DFT results

Formula; Case; Functional; Remark; Ionisation energy (vertical) [eV]; Adiabatic ionization energy [eV]; Vertical electron affinity [eV]; Electron affinity E(optimized neutral) − E(optimized anion) [eV]; First VDE of the corresponding monoanion [eV]
gaseous SnH(NH2)2; name: diamidohydridotin; r²SCAN-D4//ωB97X-D3(BJ); not checked against measurements; 7.43; 6.78; 0.96; 1.73; 2.47
gaseous WCl5; name: tungsten pentachloride; PBE0-D3(BJ)//ωB97X-D3(BJ); not checked against measurements; 8.68; 8.55; 3.08; 3.30; 3.54